First-principles data

DFT (PBEsol) gives Ba₂MgP₂(100) (Cmc2₁) (4.4 Å film) an ionization potential (IP) of 2.46 eV. optB88-vdW predicts that neutral Fᵢ in ordered Ge₁.₅Si₁.₅N₄ (P-6) (28-atom cell) (remark: doubtful) has a net spin magnetization integrated over the cell of 0.012 μ_B and a largest atomic spin magnetic moment of 0.002 μ_B.